r²SCAN+rVV10//rev-vdW-DF2 predicts that NH2NH on Cp-precovered Mo(110) (2.3 Cp/nm²) (lateral cell area: 1.75 nm²) (remark: the same calculation in rev-vdW-DF2 missed its lab check on clean surfaces; the clean surface's cell may differ in width) has a ΔE_ads relative to the clean surface (positive = weaker adsorption) of 0.30 eV. optB88-vdW//rev-vdW-DF2 predicts that BH3 on acac-precovered Rh(111) (1.3 acac/nm²) (1.57 nm² cell, acac: acetylacetonate) (remark: the same calculation in rev-vdW-DF2 missed its lab check on clean surfaces; the clean surface's cell may differ in width) has a ΔE_ads relative to the clean surface (positive = weaker adsorption) of -0.01 eV. optB88-vdW//rev-vdW-DF2 gives Ir(MeCp)(cod) adsorbed on Ir(211) precovered with 7.7 O per nm² (1.82 nm² cell, cod: 1,5-cyclooctadiene) (remark: the same calculation in rev-vdW-DF2 missed its lab check on clean surfaces; an adsorbed state may be short-lived; it binds differently on the clean surface) a ΔE_ads relative to the clean surface (positive = weaker adsorption) of 1.64 eV. RPBE//rev-vdW-DF2 predicts that Al(CH3)3* on Al-terminated θ-CuAl2(001) with 5.5 Cl* per nm² already present (lateral cell area: 1.46 nm²) (remark: the same calculation in rev-vdW-DF2 missed its lab check on clean surfaces; the surface itself rearranges; the layer rearranges into a higher form than its reference, and a lower one may exist; it binds differently on the clean surface) has a ΔE_ads relative to the clean surface (positive = weaker adsorption) of 0.27 eV. optB88-vdW//rev-vdW-DF2 predicts that SiH3 on acac-precovered Ru(0001) (1.9 acac/nm²) (1.59 nm² cell, acac: acetylacetonate) (remark: the same calculation in rev-vdW-DF2 missed its lab check on clean surfaces; a bond is so stretched that an adsorbate may be little more than its pieces; the clean surface's cell may differ in width) has a ΔE_ads relative to the clean surface (positive = weaker adsorption) of 0.20 eV. optB88-vdW//rev-vdW-DF2 gives Al(CH3)3 adsorbed on Al/Ni-terminated NiAl(110) precovered with 3.7 (Cp) per nm² (1.64 nm² cell) (remark: the same calculation in rev-vdW-DF2 missed its lab check on clean surfaces; it may split as it lands; the clean surface's cell may differ in width; it binds differently on the clean surface) a ΔE_ads relative to the clean surface (positive = weaker adsorption) of 0.10 eV. RPBE//rev-vdW-DF2 predicts that SiH4 adsorbed on Si-terminated C54-TiSi2(111) precovered with 10.3 Cl per nm² (1.36 nm² cell) (remark: the same calculation in rev-vdW-DF2 missed its lab check on clean surfaces; the surface itself rearranges; the layer rearranges into a lower form than its reference; a pose with a barely broken bond is lower; an adsorbed state may be short-lived; the layer has a lower arrangement that the search missed; may include a further rebuilding of the surface) has a ΔE_ads relative to the clean surface (positive = weaker adsorption) of 0.01 eV.